formula & symmetry & system & method & remark & γ_surf [J/m2] \\
\hline
orthorhombic RhNiY2(001) & #38 & nonmagnetic calculation & r2SCAN & - & 0.98 \\
L12 Al3Zr(111) & #221 & - & r2SCAN+rVV10 & - & 1.27 \\
orthorhombic CoAcC2(111) & #38 & nonmagnetic calculation & r2SCAN & - & 1.10 \\
triclinic FeGeSi30(112) & #1 & nonmagnetic calculation & r2SCAN & perhaps lowered by a distortion & 1.48 \\